DFT results

Q: What does GGA-PBE give for cubic BaZrO3 (Pm-3m) (started as P4mm) (remark: doubtful)?
A: The static k value is 66.1.
When BaZrO3 (Pm-3m) is measured, the static permittivity is 43 (cubic perovskite).

Q: What does GGA-PBEsol give for quartz (SiO2) (P3_121, #152)?
A: The static k value is 4.6.
In experiments on SiO2 (P3121), the static permittivity is 4.68 (quartz, single crystal).

Q: What does GGA-PBE give for Li3LaPAs (P3m1, #156) (remark: doubtful)?
A: The static k value is 31.7.

Task: estimate the GGA-PBEsol result for ordered Mg0.75Zn0.25O (Pm-3m, #221) (external pressure of 10 GPa).
Answer: static k value 10.7